| Compound | Symmetry | System | Functional | Result |
|---|---|---|---|---|
| AgNiP | P4/nmm | on the lattice of MgNiP | DFT-PBEsol | calculated bandgap 0.00 eV |
| tetragonal Cu2MgCa3 | P4/mmm, tetragonal | +0.5% biaxial strain parallel to (100) | r2SCAN+D3(BJ) | average volume per atom 24.5 Å³/atom |
| tetragonal In4RbI5 | I4/m, tetragonal | +2.25% biaxial strain parallel to (001) | PBE0+SOC | calculated bandgap 3.12 eV |
| monoclinic CdZnBe2S4 | Pm, monoclinic | - | DFT-r2SCAN | average volume per atom 18.0 Å³/atom |
| tetragonal SiGe | P4322, tetragonal | - | WC | average volume per atom 21.8 Å³/atom |
| tetragonal Ga2AgZr | P4/mmm, tetragonal | - | DFT-HSE06 | average volume per atom 17.6 Å³/atom |
| orthorhombic Au5Mn | Cmmm, orthorhombic | at the lattice parameters of MnPd5 | DFT (LDA) | mean density of states in a window of roughly ±0.2 eV centred on EF 0.458 states/eV per atom; DOS spin polarization near EF -35.06 %; largest single-site spin moment (m_max) 3.651 Bohr magnetons |
| orthorhombic PtTa5 | Cmmm, orthorhombic | - | PET-MAD-S 1.6 (machine-learned potential) | G_Hill 57.27 GPa; VRH-averaged elastic modulus E 154.3 GPa; isotropic Poisson ratio (VRH) 0.347; speed of sound (longitudinal, polycrystalline) 3.739 km/s; transverse wave speed cT in a polycrystalline solid 1.810 km/s; Debye temperature ΘD from the average sound velocity 233.7 K |